[transition-state theory on r2SCAN+rVV10] clean TiN (100) facet, reaction RuO4 → RuO3* + O* at a full inhibitor layer of N,N-dimethylaniline (bound by PhNMe2 → C8H10N* + ½ H2; 2.2 per nm²), less one molecule per cell,, 1.78 nm² surface unit cell, gas-phase pressure of 10 Pa (remark: not checked against measurements; from a constrained structure, not a true saddle; its electronic state is in doubt; other bonds change too; with estimated vibrations): log10(k_rev/s⁻¹) at 250 °C = 6.0
[transition-state theory on optB88-vdW//r2SCAN+rVV10] bare W(110), reaction H2 → H* + H*, 1.13 nm² cell, gas at 10 Pa (remark: r2SCAN+rVV10 missed its lab check on barriers): log10(k_rev/s⁻¹) at 250 °C = 4.1, log10 of the reaction probability at 250 °C = 0.0
[transition-state theory on optB88-vdW//r2SCAN+rVV10] clean Mo(110), reaction C4H9S* + H2O → BuSH + OH* at a full inhibitor layer of butanethiol (bound by BuSH → C4H9S* + ½ H2; 5.9 per nm²), 1.54 nm² surface unit cell, gas-phase pressure of 10 Pa (remark: r2SCAN+rVV10 missed its lab check on layers' densities and losses; a higher saddle may lie on the way): log10(k_rev/s⁻¹) at 250 °C = 11.6, log10 of the reaction probability at 250 °C = -13.0
[transition-state theory on optB88-vdW//r2SCAN+rVV10] amorphous HfO2 film surface with an areal OH density of 6.7/nm², reaction [C5H7O2]* + HfCp2Me2 → Me* + [C5H7O2]Hf(C5H5)2Me* (HfCp2Me2 = bis(cyclopentadienyl)dimethylhafnium) at a full inhibitor layer of acetylacetone (enol) (bound by Hacac + OH* → C5H7O2* + H2O; 3.3 per nm²), less one molecule per cell,, 1.19 nm² surface unit cell, gas-phase pressure of 10 Pa (remark: not checked against measurements; a product has no bond to the surface, and might desorb; an unconfirmed saddle; one patch of a glass that a learned potential made; with estimated vibrations): log10(k_rev/s⁻¹) at 250 °C = 5.0
[transition-state theory on optB88-vdW//r2SCAN+rVV10] clean Ru(0001), reaction C2H3O2* + NH3 → AcOH + NH2* at a full inhibitor layer of acetic acid (bound by AcOH → C2H3O2* + ½ H2; 7.6 per nm²), 1.57 nm² surface unit cell, gas-phase pressure of 10 Pa (remark: r2SCAN+rVV10 missed its lab check on layers' densities and losses): log10(k_rev/s⁻¹) at 250 °C = 12.7, log10 of the reaction probability at 250 °C = -13.8
[transition-state theory on optB88-vdW//r2SCAN+rVV10] amorphous Al2O3 film surface with an areal OH density of 7.2/nm², reaction O-H* + Hf(NMe2)4 → O-Hf(NMe2)3* + HNMe2 (Hf(NMe2)4 = tetrakis(dimethylamido)hafnium) at a full inhibitor layer of bis(dimethylamino)dimethylsilane (bound by SiMe2(NMe2)2 + H* → SiC4H12N* + C2H7N; 1.8 per nm²), less one molecule per cell,, 1.11 nm² surface unit cell, gas-phase pressure of 10 Pa (remark: not checked against measurements; one patch of a glass that a learned potential made; other bonds change too; the slab has a lower form; with estimated vibrations): log10(k_rev/s⁻¹) at 250 °C = -3.9, Arrhenius activation energy for desorption of the gaseous product at 250 °C = 1.60 eV, base-10 logarithm of the product desorption rate constant in s⁻¹ at 250 °C = 1.4